Simulation summary

ZrHfMgSrSb4 in P-1, triclinic | DFT-HSE06 (remark: doubtful: it includes the strain energy of another functional's geometry) | energy of mixing from Mg2HfZrSb4 and Sr2HfZrSb4 in the P2/m structure 29.52 meV/atom
Zr2Hf2MgSr3Sb8 in C2/m, monoclinic | DFT-HSE06 (remark: doubtful: it includes the strain energy of another functional's geometry) | energy of mixing from Mg2HfZrSb4 and Sr2HfZrSb4 in the P2/m structure 22.20 meV/atom